Simulation summary

PBEsol gives tetragonal PbZnAg2S4 (I-4, tetragonal) (-1% equibiaxial strain in (001)) a calculated band gap of 0.00 eV.

TM predicts that monoclinic SnLi2Na2O4 (C2/m, monoclinic) (remark: doubtful: the cell isn't fully relaxed) has a hole mass (harmonic mean over directions) of 1.580 m_e.

PBEsol gives LaGaAl (P-6m2) a volume of 23.8 Å³/atom.

r2SCAN0+SOC gives rhombohedral ordered Rb0.5Li0.5Br (R-3m, rhombohedral) a calculated band gap of 6.23 eV.

HSE12 gives orthorhombic Ga5Ti3 (Pmmm, orthorhombic) a volume of 15.4 Å³/atom.

vdW-DF2 predicts that rhombohedral Li2CsAs (R-3m, rhombohedral) has a calculated band gap of 0.17 eV.

PET-OMAD-S+D3(BJ) (machine-learned potential) predicts that hexagonal ordered GaTe0.5Se0.5 (P-6m2, hexagonal) (-1.2% [11-20] uniaxial strain) has a lowest optical phonon at the zone centre (negative if imaginary) of 25.69 cm⁻¹.

PBEsol gives SnS2 (Pna21) a static permittivity of 10.4. In the lab, SnS2 (P-3m1) shows a static permittivity of 6.2 (along c, infrared reflectivity).